First-principles data

HSE06 gives tetragonal Sr2MgRhO6 (I4/m, no. 87) a calculated band gap E_g of 1.12 eV. r2SCAN+rVV10 gives monoclinic CuZnCoFeS4 (P21, no. 4) a ΔH_f of -0.55 eV/atom. r2SCAN predicts that Mn5Fe3C4 (Amm2) has a bulk modulus of 107 GPa. r2SCAN+U predicts that tetragonal ZnMn4O5 (I-4, no. 82) has a ρ of 4.68 g cm⁻³ and an E_compound − E_competing phases of 14 meV per atom. r2SCAN gives Zn2Ga2O5 (I4/mmm) a cell volume per atom of 11.9 Å^3/atom. r2SCAN gives orthorhombic V7W2Ge (Cmmm, no. 65) a G of 60.8 GPa and a tensile modulus of 167 GPa. PBEsol+DMFT at 600 K with J = 0.48 eV and a fixed double counting gives monoclinic Nb3V2Te4 (C2/m, no. 12) (j: 0.48, double counting: fixed, bands: pbesol, kelvin: 600) a percentage of magnetic-ion-derived states at the poorer edge of the DMFT gap E_g, reported as 0 if E_g is zero or set by a wide band of 0.00 %. r2SCAN+rVV10 predicts that monoclinic PtIrBr7 (C2/m, no. 12) has a ρ of 6.48 g cm⁻³ and an E_compound − E_competing phases of 5 meV per atom. r2SCAN predicts that triclinic VMoCoAgZnSi (P1, no. 1) has an E_compound − E_competing phases of 94 meV per atom and a total DOS at the Fermi energy of 0.51 per eV per atom. r2SCAN+rVV10 gives orthorhombic V4SiAs4 (Pmc21, no. 26) a total magnetic moment per atom of 0.00 μB/atom. r2SCAN predicts that GeNb2O5 (P1) has a calculated band gap E_g of 0.00 eV. r2SCAN predicts that orthorhombic Ti2TaCN2 (Immm, no. 71) has a ΔH_f of -1.45 eV/atom.